{"compound": "Fr2Ga2P2O", "space_group": "C2/m", "method": "r2SCANh", "calculated bandgap [eV]": 1.9}